compound & space group & case & theory & remark & result & experiment \\
\hline
Bi2Sb4STe8 & Cm & - & rVV10 & - & V/N 34 Å³ per atom & - \\
Sc4Ag2ZnGa(11-20) slab & R-3m & slab thickness = 11.8 Å & MACE-MPA-0 (machine-learned potential) & - & specific surface energy 1.2 J m-2 & - \\
Nb2V3Mo2(0001) slab & R-3m & slab thickness = 6.2 Å & PBEsol & - & N(E) within ~0.2 eV of E_F 0.970 states/eV per atom; spin polarization near the Fermi level 12.63 %; maximum atom-resolved spin moment 1.115 Bohr magnetons & - \\
Zr2Pd9Cu & P4/mmm & neutral copper on the palladium site (Cu_{Pd}) (site 2 of 4), periodic cell with 24 atoms & r2SCAN & - & N(E) within ~0.4 eV of E_F 0.486 states/eV per atom & - \\
Pd2Au7CuSn6 & Pm & - & LDA & - & N(E) within ~0.4 eV of E_F 0.364 states/eV per atom & - \\
arsenious oxide & C2 & - & HISS & - & theoretical largest spacing between adjacent energy levels near the Fermi level 5.115 eV; theoretical electronic gap between occupied and empty levels 5.115 eV & As2O3 (phase not stated): band gap = 4.0 eV (approximate value) \\
Sr2Ni3AuSb4 & C222 & substitutional arsenic impurity at the antimony site (As_{Sb}) (site 1 of 3), 1 in every 12 substituted & MS-B86bl & doubtful: it includes the strain energy of another functional's geometry & substitutional energy -0.1 eV & - \\
Cu6MnWSe8 & P-4m2 & - & PBEsol+DMFT & - & largest long-lived d-shell local moment in the paramagnetic state 3.744 Bohr magnetons; max. d-shell μ_inst 3.942 Bohr magnetons & - \\
Ta2MoPd & P4/mmm & - & r2SCAN-L & doubtful: it includes the strain energy of another functional's geometry & formation energy from the elements -0.2 eV per atom & - \\
In3Se2S2(001) slab & C2/m & slab thickness = 13.3 Å & r2SCAN & - & N(E) within ~0.2 eV of E_F 0.195 states/eV per atom & - \\
Cu3AsS4 & P-43m & substitutional iron impurity at the copper site (Fe_{Cu}), 1 in every 12 substituted & SevenNet-l3i5 (machine-learned potential) & - & substitutional energy -0.4 eV & - \\
InGa5P4As2 & Cm & - & r2SCAN+D3(BJ)-ATM & - & theoretical largest spacing between adjacent energy levels near the Fermi level 1.304 eV; theoretical electronic gap between occupied and empty levels 1.304 eV & - \\
CaLaYAg(110) slab & P4mm & slab thickness = 5.1 Å & HSE06 & - & N(E) within ~0.2 eV of E_F 0.759 states/eV per atom & - \\
Zr2NbRh(110) slab & P4/mmm & slab thickness = 11.6 Å & r2SCAN+SOC & - & N(E) within ~0.2 eV of E_F 1.115 states/eV per atom & - \\
K2NaSbCl6 & R3 & - & r2SCAN0 & - & theoretical largest spacing between adjacent energy levels near the Fermi level 5.104 eV; theoretical electronic gap between occupied and empty levels 5.104 eV & - \\
Ba3MgLa3Se8 & R-3m & - & AM05 & - & N(E) within ~0.4 eV of E_F 0.253 states/eV per atom & - \\
NbRu2NiAl2 & Amm2 & - & r2SCAN & - & formation energy from the elements -0.6 eV per atom & - \\
Zr3Ti3Ge2P & P-62m & neutral titanium vacancy (V_{Ti}), periodic cell with 27 atoms & r2SCAN & - & N(E) within ~0.4 eV of E_F 0.668 states/eV per atom & - \\
Rh2Pt7 & P-31m & neutral platinum vacancy (V_{Pt}) (next to 10 Pt and 2 Rh), supercell size: 27 atoms, chemical potential limit: Rh-rich & PBEsol & - & formation energy E_f 1.0 eV & - \\
Co2P2O7 & C2/m & (110) surface, 15.0 Å film & HSE06 & - & total magnetic moment per atom 0.5 μ_B/atom & - \\
ordered Zn0.5Hg0.5Pb4Se4Te & Amm2 & - & HSE06 & - & theoretical VBM–CBM gap 0.2 eV & - \\
Ca2Au4SO7 & P1 & middle pair & optB86b-vdW & doubtful: it includes the strain energy of another functional's geometry & binding energy E_b of the defect pair (negative for attraction) -0.047 eV & - \\
ScHfCu(110) slab & I4mm & slab thickness = 8.9 Å & r2SCAN & - & specific surface energy 1.4 J m-2 & - \\
Fe3As & Pm-3n & neutral iron on the arsenic site (Fe_{As}), periodic cell with 32 atoms & r2SCAN+rVV10 & - & N(E) within ~0.4 eV of E_F 0.460 states/eV per atom; spin polarization near the Fermi level -39.32 %; net spin magnetization integrated over the cell 67.4 Bohr magnetons; maximum atom-resolved spin moment 2.979 Bohr magnetons & - \\